DFT results

a-SiO2 (4.1 OH/nm²), surface O atom (bonded to Si, and to Si of the adsorbate; 0.5 Å below the adsorbate-free surface's top heavy atom; one of 3 alike) beside the adsorbed product of the step O-H* + (O)2SiCl2* → (O)3SiCl* + HCl (earlier: SiCl4 binds at O-H and loses Cl as HCl, then the grafted group loses Cl as HCl to another O-H), coverage 0.69 per nm² by HSE06 ΔSCF on r2SCAN+rVV10 geometries (remark: its lab check passed, but had no case like this; one small patch, and a learned potential made the glass; the surface is metastable, as it has a lower form; the product may have lower forms) -> oxygen 1s ionisation energy referred to the adsorbate-free surface's vacuum level after calibration against a single measured line 538.28 eV, oxygen 1s core-electron binding energy shift (ΔCEBE) from the same level in the substrate 0.11 eV